DFT results

[PET-OMAD-S (machine-learned potential)] V3W3Mo2 (space group Immm): volume = 15 Å³/atom
[HSE12s] SrCaAu2Sn2 (space group P-3m1), (11-20) surface, 7.2 Å film: work function = 3.8 eV
[DFT-r2SCAN] lutetium tantalum oxide Lu3TaO7 (space group C2221), Pb substitutional on Lu (Pb(Lu)) (7-fold site), sublattice concentration 1/12: net spin moment of the cell = 1 μB, largest spin moment on one atom = 0.217 μB
[DFT-PBEsol] ScPd2Ga (space group Fm-3m), (110) surface, 11.1 Å film: surface energy = 1.3 J/m2
[DFT-r2SCAN] intermetallic Nb5CrMn4 (space group P4/mmm): volume = 14 Å³/atom
[GAM] intermetallic Ba2CuZn3Sn4 (space group P-4m2), neutral interstitial He atom (He(i)), supercell of 30 atoms: density of states within about 0.4 eV of the Fermi level = 0.317 states/eV per atom
[DFT-r2SCAN] intermetallic Pt9Sn2Bi (space group P4/mmm), neutral Sn on the Pt site (Sn(Pt)) (site 3 of 4), supercell of 24 atoms: density of states within about 0.4 eV of the Fermi level = 0.592 states/eV per atom
[DFT-PBEsol] CsCl-type CoSi, W substitutional on Co (W(Co)), sublattice concentration 1/16: substitution energy = 1.3 eV
[r2SCAN+D3(BJ)] chalcopyrite CuAlSe2 (space group I-42d), Sn substitutional on Se (Sn(Se)), sublattice concentration 1/16 (remark: doubtful): net spin moment of the cell = 0.222 μB, largest spin moment on one atom = 0.042 μB
[GAM] molybdenum ruthenium silicide MoRu3Si2 (space group P4/mmm), Pt substitutional on Ru (Pt(Ru)) (13-fold site), sublattice concentration 1/12 (remark: doubtful: it includes the strain energy of another functional's geometry): substitution energy = 0.2 eV
[DFT-PBEsol] intermetallic UCuGa (space group P63/mmc), (10-10) facet, d_slab = 4.0 Å: net magnetic moment = 1.0 μB/atom
[DFT-HSE06] potassium strontium bromide KSrBr3 (space group Cmcm), (110) facet, d_slab = 12.6 Å: ionization energy = 7.2 eV
[TM] RbKAuP (space group Ama2), Si substituting for P, 1 in 8: net spin moment of the cell = 1 μB, largest spin moment on one atom = 0.139 μB
[DFT (LDA)] Hf2TaS4Se2 (space group P-3m1), P substitutional on S (P(S)) (site 2 of 2), sublattice concentration 1/16 (remark: doubtful: it includes the strain energy of another functional's geometry): substitution energy = 2.6 eV
[DFT-HSE06] iron indium silicide Fe3In2Si3 (space group P-1): formation energy = 0.4 eV/atom
[DFT (LDA)] ordered Ge0.375Si0.625 (space group I-42m), neutral Si vacancy (V(Si)) (next to 4 Si), in the germanium-rich limit, using a cell of 64 atoms (remark: doubtful: it includes the strain energy of another functional's geometry): formation energy = 3.6 eV
[DFT-HSE06] In2PAs (space group Pca21), (100) surface, 3.6 Å film: calculated band gap = 2.4 eV
[PET-MAD-S 1.6 (machine-learned potential)] intermetallic Au6Sn3Bi (space group Cmc21) (remark: without LO-TO splitting): highest zone-center phonon frequency = 154 cm-1
[MACE-MPA-0 (machine-learned potential)] Ti3SiO8 (space group Cm), neutral O vacancy (V(O)) (site 3 of 8), 36-atom supercell, referenced to the pure elements: formation energy = 4.7 eV
[DFT (LDA)] Hg2Zn3S4Se (space group Cm), Sb substitutional on S (Sb(S)) (site 3 of 4), sublattice concentration 1/20 (remark: doubtful: it includes the strain energy of another functional's geometry): substitution energy = 2.5 eV
[DFT-PBEsol] intermetallic Pd8Cu3 (space group C2/m), Co substitutional on Cu (Co(Cu)) (next to 1 Cu and 11 Pd), sublattice concentration 1/9: lattice constant a = 8.563 Å, lattice constant b = 3.770 Å, lattice constant c = 9.714 Å, mean distance from the doped site to its 12 nearest neighbours = 2.678 Å, change in volume per atom = -0.060 %
[OFR2] ordered Rb0.5K2.5P (space group P3m1) (remark: doubtful: it includes the strain energy of another functional's geometry): formation energy = -0.3 eV/atom
[DFT-PBEsol] intermetallic Zr2PtPdAl2 (space group P-6m2), neutral Zr vacancy (V(Zr)), 36-atom supercell, referenced to the pure elements: formation energy = 2.1 eV
[SevenNet-0 (machine-learned potential)] CdZnGe2O6 (space group C2/c): bulk modulus = 71 GPa
[HSE12s] Na2Fe2OSe2 (space group I4/mmm), (100) surface, 8.0 Å film (remark: doubtful: it includes the strain energy of another functional's geometry): surface energy = 0.7 J/m2
[r2SCAN+D3(BJ)-ATM] zirconium oxide Zr2O (space group Pnnm), (010) facet, d_slab = 8.5 Å: work function = 3.8 eV
[OFR2] intermetallic LaPd4In2 (space group I4/mmm), (101) facet, d_slab = 4.4 Å: density of states within about 0.2 eV of the Fermi level = 0.609 states/eV per atom
[DFT-r2SCAN] Al7P5As2 (space group R3m), neutral Al vacancy (V(Al)) (site 5 of 7), supercell of 56 atoms (remark: doubtful: the moment doesn't fit the electron count, so bands are partly filled on this k-mesh): net spin moment of the cell = 1.222 μB, largest spin moment on one atom = 0.386 μB
[DFT-r2SCAN] BaPt4Si4 (space group I4/m), (100) surface, 16.9 Å film (remark: doubtful): density of states within about 0.2 eV of the Fermi level = 0.270 states/eV per atom
[DFT-PBEsol] intermetallic Ti2RuAl3 (space group P63/mmc), (10-10) facet, d_slab = 13.2 Å: density of states within about 0.2 eV of the Fermi level = 1.100 states/eV per atom
[WC] La10Co2InSn (space group I4/mmm): density of states within about 0.4 eV of the Fermi level = 1.207 states/eV per atom
[SevenNet-0 (machine-learned potential)] Sc3IrO (space group R-3c), (10-10) surface, 7.0 Å film: surface energy = 0.8 J/m2